[r²SCAN] tetragonal CdIn2S4 (space group #121), +1.5% shear deformation between [001] and [100] (remark: without LO-TO splitting): top zone-centre optical mode = 326 cm^-1 [measured: unstrained CdIn2S4 (spinel, Fd-3m): highest zone-centre phonon 366 cm⁻¹ (single crystal, Raman, A1g mode)]